Simulation summary

Calculations on the Hf–S complex (Hf_Al–S_N) in w-AlN (charge 0, spin 1, about C3v symmetry, nucleus: Al with 4 N at 1.89 to 1.93 Å, 4.39 Å from the atom with the most spin) with hybrid DFT (HSE06) yield an aluminum-27 nuclear quadrupole coupling eQV_zz/h of 4.29 MHz, a ηQ of 0.00, a Voronoi spin population of the atom of 0.009 electrons and a d-orbital spin population in the atom's PAW sphere of 0.002 electrons.